First-principles data

bare (0001)-oriented Ru, band of the bend of CH bonded to two C and Ru (mixed with the skeletal bend at CH bonded to two C and Ru; the 5th highest in wavenumber of 7 such; one mode per cell) at the reacting site after the step aniline → NHPh* + H* (aniline dissociates at a bond to H), lateral cell size 1.0 nm² / r2SCAN+rVV10 (remark: such values missed their lab check in r2SCAN+rVV10; the product may have lower forms) / harmonic vibrational frequency 992 cm⁻¹ / harmonic vibrational frequency upon H-to-D isotopic substitution 905 cm⁻¹
(2×1) reconstruction of clean Si(001), band of the symmetric Si-H stretch of SiH2 bonded to Si (one mode per cell) at the reacting site after the step Si2H6(g) → Si2H5* + H* (at the two atoms of one dimer (bare Si and bare Si)), lateral cell size 2.4 nm² / r2SCAN+rVV10 (remark: the product may have lower forms) / harmonic vibrational frequency 2187 cm⁻¹ / anharmonic frequency (Morse estimate) 2103 cm⁻¹ / harmonic vibrational frequency upon H-to-D isotopic substitution 1566 cm⁻¹
gaseous Sb(SH)⁺, doublet, cation of: (sulfanyl)antimony / ωB97X-D3(BJ) / harmonic vibrational wavenumber (mode 1 of 3, in increasing order) 456 cm⁻¹ / harmonic vibrational wavenumber (mode 2 of 3, in increasing order) 714 cm⁻¹ / harmonic vibrational wavenumber (mode 3 of 3, in increasing order) 2688 cm⁻¹
alpha-quartz silica (#154), B-for-Si substitution neighboring a Mg-for-Si substitution, charge -1, C1 symmetry, local vibrational mode: the highest of 4 / PBEsol at r2SCAN's lattice (remark: its lab check passed, but had no case like this) / harmonic frequency 1369 cm⁻¹
bixbyite In2O3 (Ia-3), N on O's site next to a vacancy of In, charge +4, C1 symmetry, local vibrational mode: the 3rd highest of 6 found about its light atoms, mainly a stretch of O-N / HSE06 at r2SCAN's lattice (remark: its lab check passed, but had no case like this; further local modes may be missing) / harmonic frequency 1109 cm⁻¹
gaseous ScH3⁻, doublet, anion of: scandium trihydride / ωB97X-D3(BJ) / harmonic vibrational wavenumber (mode 1 of 6, in increasing order) 175 cm⁻¹ / harmonic vibrational wavenumber (mode 2 of 6, in increasing order) 478 cm⁻¹ / harmonic vibrational wavenumber (mode 3 of 6, in increasing order) 479 cm⁻¹ / harmonic vibrational wavenumber (mode 4 of 6, in increasing order) 1204 cm⁻¹ / harmonic vibrational wavenumber (mode 5 of 6, in increasing order) 1207 cm⁻¹ / harmonic vibrational wavenumber (mode 6 of 6, in increasing order) 1267 cm⁻¹
clean Si0.75Ge0.25(001)-2×1, band of the antisymmetric stretch of H bonded to two Si (one mode per cell) at the reacting site after the step Si2H6(g) → Si2H5* + H* (at the two atoms of one dimer (bare Si and bare Si)), lateral cell size 2.4 nm² / rev-vdW-DF2 (remark: the product may have lower forms) / harmonic vibrational frequency 1726 cm⁻¹
hydroxylated m-HfO2(-111) surface (OH coverage: 2.3 nm⁻² terminal, 2.3 nm⁻² bridging), band of the Hf-O stretch of OH bonded to two Hf (mixed with the skeletal bend at Hf bonded to three Cl and three O; one mode per cell) at the reacting site before the step O-H* + O-HfCl3* → (O)2HfCl2* + HCl (earlier: HfCl4 binds at O-H and loses Cl as HCl), lateral cell size 1.3 nm² / r2SCAN+rVV10 (remark: such values missed their lab check in r2SCAN+rVV10; less sure, as it couples to atoms that were held) / harmonic vibrational frequency 438 cm⁻¹ / harmonic vibrational frequency upon H-to-D isotopic substitution 424 cm⁻¹